First-principles data

transition-state theory on r²SCAN+rVV10 gives one N2 molecule in fluorine-doped silicate glass (SiOF) with 7 at% F (Si36F8O68 supercell) (one amorphous cell, at the diffusion path's bottleneck, nearest atom 2.49 Å from its center in the gas-free matrix, minimum penetrant–matrix distance N–F 2.69 Å) (remark: not checked against measurements; the glass is a bond-switching model; uncertain by an order of magnitude or more; a real film may be far more permeable) a common logarithm of that cell's permeation coefficient in mol/(m s Pa) for a dilute gas at 25 °C of -17.9, a common logarithm of that cell's permeation coefficient in mol/(m s Pa) for a dilute gas at 200 °C of -16.6, a common logarithm of that cell's permeation coefficient in mol/(m s Pa) for a dilute gas at 400 °C of -15.9 and a common logarithm of that cell's permeation coefficient in mol/(m s Pa) for a dilute gas at 900 °C of -15.1.